[SG4] AgCu2SbSe4 (I-42m): enthalpy of formation = -0.1 eV/atom
[SCAN] trigonal HfTaS2Te2 (P3m1) (remark: doubtful: it includes the strain energy of another functional's geometry): enthalpy of formation = -1.0 eV/atom
[r2SCAN+rVV10] triclinic Ge8H26Al2N4 (P-1): enthalpy of formation = 0.0 eV/atom
[PET-OMat-S (machine-learned potential)] orthorhombic Ta6CrOsRu4 (Immm): enthalpy of formation = -0.3 eV/atom
[PBEsol] hexagonal BaMgSi (P63/mmc): enthalpy of formation = -0.3 eV/atom
[vdW-DF2] tetragonal Ir2NbGe2 (I4/mmm): enthalpy of formation = 0.1 eV/atom
[OFR2] Al3In3P2As3Sb (Pmm2): enthalpy of formation = -0.4 eV/atom
[PBEsol] tetragonal CaLaCo4Ge4 (P4/mmm): enthalpy of formation = -0.6 eV/atom
[MS-PBEl] trigonal ScAgS2 (P3m1): enthalpy of formation = -1.2 eV/atom
[r2SCAN] trigonal W5MoN6 (P3m1): enthalpy of formation = -0.1 eV/atom
[PET-OMat-S (machine-learned potential)] orthorhombic FeIr2Co (Pmmn): enthalpy of formation = 0.0 eV/atom
[mBEEF] ScTi2VO6 (R3), R3 order with 88% unlike pairs (remark: doubtful: it includes the strain energy of another functional's geometry): enthalpy of formation = -3.2 eV/atom
[r2SCAN] orthorhombic TaV3Ir2Co4 (Pmn21): enthalpy of formation = -0.2 eV/atom
[r2SCAN] monoclinic La2IrRu2Ni (C2/m): enthalpy of formation = -0.4 eV/atom
[SCAN] zincblende HgSe (remark: doubtful: it includes the strain energy of another functional's geometry): enthalpy of formation = -0.2 eV/atom [lab value: formation enthalpy = -0.304 eV/atom (sphalerite)]
[PBEsol] Rb2CdPbTe4 (P42/mcm): enthalpy of formation = -0.5 eV/atom
[optB88-vdW] SrPdCuZn (R3m) (remark: doubtful: it includes the strain energy of another functional's geometry): enthalpy of formation = -0.4 eV/atom
[PET-OMat-S (machine-learned potential)] rhombohedral Ti3In2 (R-3m): enthalpy of formation = -0.1 eV/atom
[rVV10] monoclinic W2ReS3Se3 (Cm): enthalpy of formation = -0.5 eV/atom
[PBEsol] Ti3Te4 (C2/m): enthalpy of formation = -0.8 eV/atom
[vdW-DF2] FeCo15Ni4 (P4/mmm) (remark: doubtful: it includes the strain energy of another functional's geometry): enthalpy of formation = 0.1 eV/atom
[PBEsol] orthorhombic Mn4Fe2InGa (Pmmm): enthalpy of formation = 0.1 eV/atom
[MACE-MPA-0 (machine-learned potential)] rhombohedral Sc2Ge3S3Te3 (R3m) (remark: doubtful: it includes the strain energy of another functional's geometry): enthalpy of formation = -0.7 eV/atom
[r2SCAN+rVV10] La2NiPtGa4Al8 (I4/mmm): enthalpy of formation = -0.7 eV/atom